Computed values

formula & case & method & remark & ΔE_seg from the slab center, negative if favorable [eV per Nd] \\
\hline
a free-standing (001) film of 6 cation layers cut from polar orthorhombic (Pca21) ZrO2 & polar axis c, 1×2 cell, with 2 × (OH⁻ added on the positive face and H⁺ added on the negative face), doped with 2 Nd for Zr and 1 O vacancy per 53 Å² cell, dopants in the outermost cation layer at the polarization's negative face & LDA on r2SCAN+rVV10 geometries & the same calculation in r2SCAN+rVV10 missed its lab check; includes a rearrangement of a face with the dopants in the middle & -0.513 \\
free-standing rutile (P42/mnm) TiO2(110) slab with 6 cation layers & 2×1 cell with bare faces: 2 Nd substituted for Ti, 1 V_O, 38 Å² cell, dopant layer = 2nd cation layer from the surface & r2SCAN on r2SCAN+rVV10 geometries & the same calculation in r2SCAN+rVV10 missed its lab check & -0.002 \\